[r2SCAN] Nb4N3 [I4/mmm], Cl at a vacancy trap on the Nb sublattice, lowest-energy Nb site, Cl coordinated by 5 Nb and 8 N: shortest Cl-Nb interatomic distance = 2.52 Å, shortest Cl-N interatomic distance = 2.91 Å, off-center displacement of Cl from the vacancy at the nearest ideal Nb site = 1.71 Å